[PET-OMat-S (machine-learned potential)] rhombohedral Cd₂Zn₃Se₃Te₂ (R3m), -1% biaxial strain in the (11-20) plane: strain energy per atom = 1.477 meV/atom, mean biaxial stress (tension positive) = -0.844 GPa
[LDA (VWN)] D022 VPd3 (I4/mmm), +2% biaxial strain in the (001) plane, other dimensions held: computed E_gap = 0.00 eV
[DD-RSH-CAM] rhombohedral BaAlGaB₂O₇ (R3): computed E_gap = 8.89 eV
[HSE] tetragonal WIr₂Cu (I4/mmm): electronic density of states near the Fermi level (within about 0.2 eV) = 0.322 states/eV per atom, mean magnitude of the group velocity on the Fermi surface = 7.626 10⁵ m/s
[r²SCAN] tetragonal Ni₂Cu₂Al (I4/mmm): B0 = 179 GPa
[GW (G₀W₀@PBE)] rhombohedral Ba₂NF (R-3m), at 2 GPa: computed lowest direct band-gap energy E_dir = 1.774 eV
[HSE] trigonal CdHgS₂ (P3m1): computed E_gap = 1.08 eV
[HSE] tetragonal ZrCdGa₂ (P4/mmm): B0 = 100 GPa
[r²SCAN] MgGeN2 (R-3m): harmonic mean of the directional hole effective masses = 0.685 m0
[GGA-PBEsol] tetragonal BaSrZn₂ (P4/mmm): Debye temperature (elastic) = 206.5 K
[SevenNet-l3i5 (machine-learned potential)] Mo4Rh3Pt (Fmm2): Hill-averaged shear modulus GH = 43.25 GPa, aggregate Young's modulus Y (VRH) = 122.9 GPa, Hill-averaged Poisson ratio = 0.421, polycrystalline P-wave velocity = 5.081 km s⁻¹, transverse elastic wave velocity in the polycrystal = 1.880 km s⁻¹, Debye temperature (elastic) = 257.3 K
[GGA-PBEsol] tetragonal BaHfRuAs₂ (I-4m2): frequency of the lowest Γ-point optical mode (negative values denote imaginary frequencies) = 77.69 cm⁻¹
[revTPSS] L12 TiPd3 (Pm-3m): electronic density of states near the Fermi level (within about 0.2 eV) = 0.529 states/eV per atom, mean magnitude of the group velocity on the Fermi surface = 2.162 10⁵ m/s
[r²SCAN] triclinic Na₂InAlSe₃S (P1): harmonic mean of the directional hole effective masses = 0.687 m0, ω_max(Γ) of the simulation cell = 424.9 cm⁻¹, E_mix (ref. Na₂InAlSe₄ and Na₂InAlS₄, both I-4) = 1.043 meV/atom
[r²SCAN] trigonal BaLaCu₂Zn₂ (P-3m1): enthalpy of formation = -0.19 eV per atom
[GGA-PBEsol] Sc2InAlN4 (C2/m): static dielectric constant = 42.2